compound; method; remark; result
reaction Hf(CH3O)(MeCp)2* → Hf(MeCp)2* + CH3O* on Hf/N-terminated HfN(100); r²SCAN+rVV10//rev-vdW-DF2; the same calculation in rev-vdW-DF2 missed its lab check; forward barrier E_a,fwd, referenced to the adsorbed reactant 1.10 eV
Al(CH3CH(CH2)CH3)2Cl(a) → Al(CH3CH(CH2)CH3)2(a) + Cl(a) on Al/Cu-terminated η2-CuAl(001) in the b < c < a setting; r²SCAN+rVV10//rev-vdW-DF2; the same calculation in rev-vdW-DF2 missed its lab check; "forward barrier E_a,fwd, referenced to the adsorbed reactant 0.61 eV; energy of the activated complex relative to the reactant in the gas phase -1.46 eV"